Q: What does r2SCAN give for N_O near the SiO2/GaN polar-face interfaces (N-face (000-1) GaN/a-SiO2 interface 2, site 6.0 Å into the SiO2, bonded to 2 Si) (remark: one site in one model; a lower electronic state wasn't relaxed; includes a wider rearrangement of the stack; not converged with the cell's size; the same calculation in HSE06 missed its lab check)?
A: The trap energy ET − EV for the +3/+2 transition, with respect to the GaN valence band is 0.18 eV.

Task: estimate the r2SCAN result for an O vacancy plus H close to the interface between Al2O3 and the (0001) face of GaN (depth 1.1 Å in a-Al2O3 from interface 2 with the N face (000-1) of GaN) (remark: one site in one model; one charge is only metastable; the passivant doesn't stay bonded at the defect; the defect moves or rebonds away from this site; includes a wider rearrangement of the stack; its depth differs with its charge; the same calculation in HSE06 missed its lab check).
Answer: trap energy ET − EV for the +3/+2 transition, with respect to the GaN valence band 3.05 eV

Q: What does HSE06 give for nitrogen vacancy near the Al2SiO5/GaN(0001) interface (distance from interface 1 1.5 Å, within GaN, (0001) Ga-face in contact with Al2SiO5) (remark: one site in one model; one charge is only metastable; the defect moves or rebonds away from this site; this method missed its lab check)?
A: The trap energy ET − EV for the +1/0 transition, with respect to the GaN valence band is 3.44 eV.

Q: What does HSE06 give for near-interface Ga vacancy in a pseudomorphic Al0.5Ga0.5N/GaN(0001) heterostructure (interface 1: Ga-polar GaN(0001) against Al0.5Ga0.5N, site 6.2 Å into GaN with 4 N neighbours) (remark: one site in one model; this method missed its lab check)?
A: The trap energy ET − EV for the 0/-1 transition, with respect to the GaN valence band is 1.39 eV, the depth of the (0/-1) level below the GaN conduction band minimum is 1.82 eV, the trap energy ET − EV for the 0/-1 transition, with respect to the Al0.5Ga0.5N valence band is 1.87 eV, the depth of the (0/-1) level below the Al0.5Ga0.5N conduction band minimum is 2.28 eV, the trap energy ET − EV for the -1/-2 transition, with respect to the GaN valence band is 1.82 eV and the depth of the (-1/-2) level below the GaN conduction band minimum is 1.39 eV.

Q: What does TASK give for interstitial O in the near-interface region of the HfO2/GaN(0001) system (1.0 Å into the amorphous HfO2 from interface 1, the Ga face, (0001), of GaN against HfO2, bonded to 2 Ga + 1 N at charge +2, bonded to 1 Ga + 2 Hf at charge -2) (remark: one site in one model; includes a wider rearrangement of the stack; the defect moves or rebonds away from this site; not converged with the cell's size; the same calculation in HSE06 missed its lab check)?
A: The trap energy ET − EV for the 0/-2 transition, with respect to the GaN valence band is 0.51 eV.